Simulation summary

Task: estimate the rev-vdW-DF2 result for the band of the bend of OH bonded to Hf and Si (mixed with the Si-O stretch of OH bonded to Si; bend of OH bonded to Si; the higher in wavenumber of 2 such; 2 modes per cell) at the reacting site before the step Hf-O-H* + HfCl4 → Hf-O-HfCl3* + HCl (earlier: HfCl4 binds at O-H and loses Cl as HCl, then H2O replaces the grafted group's Cl with OH, releasing HCl (three times)) on α-cristobalite SiO2(101) surface with 4.9 single silanol groups per nm² (A_cell = 1.6 nm²) (remark: such values missed their lab check in r2SCAN+rVV10).
Answer: intensity-weighted harmonic frequency ΣI_iω_i/ΣI_i 980 cm⁻¹